r2SCAN+rVV10 gives the etch step (*AsH)(*Cl)InCl2 → the surface without it + InCl3(g) (InCl3 leaving; once the site has reacted with 3 HCl) on (110)-oriented InAs with a clean surface (1.57 nm² slab cell) (remark: it's only for a move to another site; the saddle may be that of another motion) an interatomic In-As distance in the activated complex (bond cleaved by the reaction) of 2.86 angstrom, an interatomic Cl-In distance in the activated complex (bond cleaved by the reaction) of 3.58 angstrom and a ν_imag of the transition state (lower bound) of 49 1/cm.